Simulation summary

* WZ InP: PBEsol bulk modulus B0 67 GPa; vs measured: InP (F-43m): bulk modulus 72.47 GPa
* Sc6SnB2Sb (space group P4/mmm): PET-OMAD-S (machine-learned potential) bulk modulus B0 86 GPa
* YScAlN3 (space group P21): SevenNet-l3i5 (machine-learned potential) bulk modulus B0 129 GPa
* CdZnO2 (space group P3m1): PBE+D4 bulk modulus B0 108 GPa
* SnI4 (space group P-43m): rev-vdW-DF2 bulk modulus B0 6 GPa; vs measured: SnI4 (Pa-3): bulk modulus 7.9 GPa (298 K, isothermal)
* Sc3AuN (space group Pm-3m): PET-OMat-S (machine-learned potential) bulk modulus B0 111 GPa
* VFeP (space group F-43m): AM05 bulk modulus B0 237 GPa
* GeCr2SiS6 (space group R3): rVV10 (remark: not the ground state) bulk modulus B0 43 GPa
* VTaO4 (space group Pnc2): PET-OMat-S (machine-learned potential) bulk modulus B0 192 GPa
* Al4P3As (space group Pm): GFN1-xTB (tight binding) bulk modulus B0 69 GPa
* ZrSiSe (space group P4/nmm): LDA bulk modulus B0 130 GPa; vs measured: bulk modulus 80 GPa (tetragonal P4/nmm, 298 K, Birch-Murnaghan fit, B0' = 16, high-pressure synchrotron XRD)
* LaLuAl2O6 (space group P-3m1): SevenNet-0 (machine-learned potential) bulk modulus B0 161 GPa
* YIn5N6 (space group P-3m1): PET-OMat-S+D3(BJ) (machine-learned potential) bulk modulus B0 156 GPa
* Cr6GaPb (space group Pm-3): PET-OMat-S (machine-learned potential) bulk modulus B0 159 GPa
* β-GaS (space group P63/mmc): PBE+D3(BJ) bulk modulus B0 35 GPa; vs measured: bulk modulus 37 GPa
* YScBi2O6 (space group R3): MACE-MPA-0 (machine-learned potential) bulk modulus B0 127 GPa